{"compound": "monoclinic Al5InP6", "space_group": "No. 8", "system": "(010) facet, 11.7 Å film", "method": "PET-OMAD-S+D3(BJ) (machine-learned potential)", "E_surf [J/m2]": 1.3}
{"compound": "rhombohedral ordered Mg0.4Hg0.2Zn0.4Te", "space_group": "No. 160", "system": "(11-20) facet, 6.8 Å film", "method": "DFT-PBE", "E_surf [J/m2]": 0.2}
{"compound": "WSnO4", "space_group": "Cmmm", "system": "(100) surface, 3.4 Å film", "method": "RPBE", "remark": "doubtful: it includes the strain energy of another functional's geometry", "E_surf [J/m2]": 1.5}
{"compound": "zinc-blende GaP", "system": "(110) facet, 11.5 Å film", "experiment": "surface energy 1.9 J/m² (zinc-blende, (110) face)", "method": "LDA (VWN)", "remark": "doubtful: it includes the strain energy of another functional's geometry", "E_surf [J/m2]": 1.0}
{"compound": "trigonal MgHgZnS3", "space_group": "No. 156", "system": "(11-20) facet, 7.9 Å film", "method": "PET-OMAD-S+D3(BJ) (machine-learned potential)", "E_surf [J/m2]": 0.6}
{"compound": "Ruddlesden–Popper KLaTiO4", "system": "(100) facet, 7.6 Å film", "method": "SevenNet-0 (machine-learned potential)", "E_surf [J/m2]": 0.7}
{"compound": "ω-Ti", "system": "(11-20) facet, 11.3 Å film", "experiment": "Ti (phase not stated): mean surface energy 1.7 J/m² (high temperature, printed temperature unit doubtful)", "method": "DFT-PBE", "remark": "doubtful: it includes the strain energy of another functional's geometry", "E_surf [J/m2]": 2.1}
{"compound": "hexagonal ZrN", "space_group": "No. 194", "system": "(10-10) facet, 5.5 Å film", "method": "DFT-PBEsol", "E_surf [J/m2]": 2.3}